SnHfGe2 (P-4m2, no. 115) by PET-OMat-S (machine-learned potential) => enthalpy of formation 0.27 eV/atom
VTaO4 (Cmmm, no. 65) by PBE => N(E) within ~0.2 eV of EF 0.515 states/eV per atom, electron spin polarization in an energy window around EF 94.56 %, max. atomic spin moment ms 1.755 Bohr magnetons, ΔE relative to Cmc21 -146.8 meV per atom
Zn4SnSiO8 (C2/m) by HSE06@PBE => theoretical band gap Eg 3.24 eV
SiPI (Ima2, no. 46) by PBE+D3(BJ) => lowest optical-branch frequency at the BZ center (negative for an imaginary mode) 67.71 cm^-1
CuSnP2 (I-42d, no. 122) by HSEsol => theoretical band gap Eg 0.00 eV
PdRuSi (Amm2, no. 38) by revPBE (remark: doubtful: it includes the strain energy of another functional's geometry) => enthalpy of formation -0.37 eV/atom
InGaO3 (R-3, no. 148), +0.8% uniaxial strain along [0001] by PBEsol => length of lattice vector a 5.223 Å, c-axis lattice parameter 14.19 Å, mass density 6.914 g/cc, average distance from each atom to its closest neighbor 1.988 Å, shortest Ga–neighbor distance in the first coordination shell 1.959 Å, distance from Ga to its farthest first-shell neighbor 2.069 Å
CoAg (P63/mmc) by PBEsol => lowest optical-branch frequency at the BZ center (negative for an imaginary mode) 61.37 cm^-1
TaVO5 (P2/m) by HSE06 => theoretical band gap Eg 2.10 eV
ZrGa3 (I4/mmm, no. 139) by SCAN => N(E) within ~0.2 eV of EF 0.259 states/eV per atom, mean Fermi speed 7.957 10⁵ m/s
ordered Cd0.5Mg0.5Cl2 (C2/m, no. 12) by r²SCAN+D3(BJ) => volume per atom 23.5 Å³/atom
Zr2HfC3 (P-3m1, no. 164), on the lattice of Zr2TiC3 by PBE => N(E) within ~0.2 eV of EF 0.143 states/eV per atom, direction-averaged Drude plasma frequency 3.271 eV, basal-plane Drude plasma energy ħω_p 3.231 eV, c-axis unscreened plasma energy 3.348 eV, orientation-averaged ρλ product 30.95 10⁻¹⁶ Ω m², in-plane ρλ product 32.28 10⁻¹⁶ Ω m²